{"compound": "an interstitial O2 molecule in amorphous InGaZnO4 of low density (5.53 g/cm³)", "system": "charge 0, as a triplet O2 molecule, with O bonded to no metal, and O bonded to no metal", "method": "r2SCAN", "remark": "a learned potential made the glass", "O-O bond length [Å]": 1.205, "highest harmonic wavenumber of the defect's atoms, with the host held [cm-1]": 1598, "mean Bader charge of that O [e]": -0.03}